Calculated properties

Calculations on MgAlSiP3 (space group C222) (temperature: 300, mass of: Si, mass: 72.6) with Boltzmann equation in r2SCAN, with Si's mass set to 72.6 yield a relative coherence contribution to the lattice thermal conductivity at room temperature (BTE, r2SCAN, one element's mass changed) of 0.59 %, a four-phonon contribution to the total scattering rate of heat-carrying phonons at room temperature with one element's mass modified (BTE, r2SCAN) of 5.7 %, a mean free path Λ50 at which the normalized cumulative κ_lat reaches 0.5 (r²SCAN BTE, one element's mass modified, T = 300 K) of 212.3 nm, a BTE-calculated LTC along the a axis at room temperature using r2SCAN with one element assigned a different mass of 24.73 W m-1 K-1, a κL along b at room temperature (r2SCAN, phonon BTE, modified mass for one element) of 31.69 W m-1 K-1 and a r²SCAN Boltzmann transport lattice thermal conductivity κ_lat along c at room temperature with an artificial mass for one element of 26.02 W m-1 K-1.

With Boltzmann equation in r2SCAN, with Be's mass set to 72.6, we obtain for BeGeN2 (space group Pna21) (temperature: 300, mass of: Be, mass: 72.6) a relative coherence contribution to the lattice thermal conductivity at room temperature (BTE, r2SCAN, one element's mass changed) of 0.37 %, a four-phonon contribution to the total scattering rate of heat-carrying phonons at room temperature with one element's mass modified (BTE, r2SCAN) of 2.3 %, a mean free path Λ50 at which the normalized cumulative κ_lat reaches 0.5 (r²SCAN BTE, one element's mass modified, T = 300 K) of 200.7 nm, a BTE-calculated LTC along the a axis at room temperature using r2SCAN with one element assigned a different mass of 53.36 W m-1 K-1, a κL along b at room temperature (r2SCAN, phonon BTE, modified mass for one element) of 56.21 W m-1 K-1 and a r²SCAN Boltzmann transport lattice thermal conductivity κ_lat along c at room temperature with an artificial mass for one element of 56.28 W m-1 K-1.